Computed values

* SmThPo$_6$ (space group Amm2): r²SCAN+D4 ΔH$_f$ -0.9 eV atom⁻¹
* YSBr (space group Pmmn): HSE06 computed minimum vertical gap between the valence and conduction bands 3.84 eV
* Ti$_{24}$Al$_6$BC$_{18}$ (space group P$\bar{6}$2m), no spin: r2SCAN volume per atom 12 Å3/atom
* Hf$_2$Fe$_3$Si (space group P6$_3$/mmc): r2SCAN B$_0$ 168 GPa
* zincblende MgSe, Br substitutional on Se (Br$_{Se}$): the study of a defect (r²SCAN+rVV10, against HSE06's band edges) defect formation energy at mid-gap under the most favorable growth conditions -0.28 eV
* BaSr3Ti4O12 (space group I4mm), interstitial H: a hydrogen-like model (on r²SCAN's band mass) (remark: a hydrogen-like estimate) donor transition level below the conduction band minimum 0.00 eV, depth ΔE of the deepest defect level from the closer of E$_c$ and E$_v$ 0.00 eV
* TiTaN (space group P3m1): r2SCAN G 134 GPa, modulus of elasticity 341 GPa
* Li$_3$BiBr$_6$ (space group C2/m): r²SCAN+rVV10 crystal density 4.52 g/cm³, ΔE vs. competing phases 7 meV/atom, cohesive energy E$_c$ 2.99 eV atom⁻¹
* Gd4Zr3O12 (space group P-1): HSE06 computed energy gap 5.8 eV
* KFeSiO$_4$ (space group P31c): HSE06 computed minimum vertical gap between the valence and conduction bands 4.68 eV, crystal density 2.85 g/cm³, ΔE vs. competing phases -35 meV/atom
* TiPd$_5$Si (space group P4/mmm): PBEsol volume per atom 15 Å3/atom
* (201) TiGa$_{15}$Bi$_8$P$_8$ surface (space group C2): r²SCAN+rVV10 surface energy per unit area 0.7 J/m2